## Bi<sub>2</sub>Pd<sub>2</sub>Sr (C2/m)
r²SCAN+rVV10 results
DOS at the Fermi level: 0.40 per eV per atom

## TaPt2 (Cmcm)
r2SCAN results
average net Bader charge per Ta atom: 1.81 e
average net Bader charge per Pt atom: -0.90 e

## Zn<sub>8</sub>AuAg<sub>2</sub> (C2/m)
r2SCAN results
Ag 4d PDOS per atom integrated over occupied states: 9.9
normalized first moment of the occupied Ag 4d projected density of states about E<sub>F</sub>: -5.30 eV
Au 5d PDOS per atom integrated over occupied states: 9.8
normalized first moment of the occupied Au 5d projected density of states about E<sub>F</sub>: -5.07 eV
Zn 3d PDOS per atom integrated over occupied states: 10
normalized first moment of the occupied Zn 3d projected density of states about E<sub>F</sub>: -7.72 eV

## Dy7Co4InGe12 (P4/m)
r2SCAN results
optical reflectivity R at 450 nm: 48 %
optical reflectivity R at 550 nm: 52 %
optical reflectivity R at 633 nm: 51 %
optical reflectivity R at 650 nm: 51 %